{"formula": "RuAg4", "sg": "R-3m", "xc": "PBEsol", "remark": "without LO-TO splitting", "highest phonon wavenumber at q = 0 (without LO–TO splitting) [1/cm]": 204}
{"formula": "monoclinic Cs3Fr2HBr4", "sg": "Cm, No. 8", "xc": "PBEsol", "calculated band-gap energy [eV]": 2.79}
{"formula": "trigonal IrTlTe2", "sg": "P-3m1, No. 164", "xc": "SG4", "E_form [eV/atom]": -0.22}
{"formula": "tetragonal CSi11", "sg": "P-4m2, No. 115", "xc": "HSE06", "calculated band-gap energy [eV]": 0.44}
{"formula": "orthorhombic AlRu3NbTi", "sg": "Amm2, No. 38", "xc": "PBEsol", "frequency of the lowest Γ-point optical mode (negative values denote imaginary frequencies) [1/cm]": 133.1}
{"formula": "tetragonal Ni2RuV", "sg": "P4/mmm, No. 123", "xc": "r2SCAN", "volume [Å³ per atom]": 11.7}
{"formula": "tetragonal Ag2AuHf", "sg": "I4/mmm, No. 139", "xc": "optB88-vdW", "E_form [eV/atom]": -0.14}
{"formula": "monoclinic TiHf2Se6", "sg": "C2/m, No. 12", "xc": "r2SCAN+rVV10", "average distance from the Se site to its 3 nearest neighbors [angstrom]": 2.631}
{"formula": "hexagonal WTiN2", "sg": "P-6m2, No. 187", "xc": "PBEsol", "E_form [eV/atom]": -0.99}
{"formula": "TiMo3Si2", "sg": "Fmm2", "xc": "r2SCAN", "D_calc [g/cm³]": 7.440, "average nearest-neighbor distance [angstrom]": 2.529, "lattice constant a [angstrom]": 4.958, "b [angstrom]": 8.452, "c [angstrom]": 8.349, "average nearest-neighbor distance around Ti (CN = 15) [angstrom]": 2.924}
{"formula": "orthorhombic Sn2AlGaRh4", "sg": "Pmmm, No. 47", "xc": "r2SCAN", "frequency of the lowest Γ-point optical mode (negative values denote imaginary frequencies) [1/cm]": 72.23}
{"formula": "LaAgMgIn4", "sg": "P4/mmm", "xc": "WC", "volume [Å³ per atom]": 25.0}